{"compound": "RbBC4N4", "space_group": "I41/a, tetragonal", "system": "substitutional Si on the B site (Si_{B}), 1 in 4", "method": "r2SCAN", "ΔE_sub [eV]": 2.66}
{"compound": "famatinite Cu3SbS4", "space_group": "I-42m, tetragonal", "system": "substitutional Sn on the Cu site (Sn_{Cu}) (site 2 of 2), 1 in 12", "method": "SOGGA", "remark": "doubtful: it includes the strain energy of another functional's geometry", "ΔE_sub [eV]": 0.98}
{"compound": "zinc-blende MgSe", "system": "substitutional Ag on the Mg site (Ag_{Mg}), 1 in 27", "method": "PBEsol", "ΔE_sub [eV]": 3.38}
{"compound": "NaAgF6", "space_group": "R-3", "system": "Mg substituting for Na, 1 in 4", "method": "r2SCAN", "ΔE_sub [eV]": -4.03}
{"compound": "Ti4AuAsN2", "space_group": "P-6m2, hexagonal", "system": "substitutional Sn on the As site (Sn_{As}), 1 in 4", "method": "HSE06", "ΔE_sub [eV]": 1.90}
{"compound": "LaAgSb", "space_group": "P63/mmc, hexagonal", "system": "substitutional Si on the Sb site (Si_{Sb}), 1 in 12", "method": "GAM", "remark": "doubtful: it relaxed to a cell whose proportions differ from the given one's by over 8%", "ΔE_sub [eV]": 1.02}
{"compound": "Nb3S4", "space_group": "P63/m, hexagonal", "system": "substitutional Pt on the Nb site (Pt_{Nb}), 1 in 12", "method": "TM", "remark": "doubtful: it includes the strain energy of another functional's geometry", "ΔE_sub [eV]": 3.08}
{"compound": "CsLiFeS2", "space_group": "Cmme, orthorhombic", "system": "substitutional As on the S site (As_{S}), 1 in 12", "method": "PET-OMat-S+D3(BJ) (machine-learned potential)", "ΔE_sub [eV]": 1.90}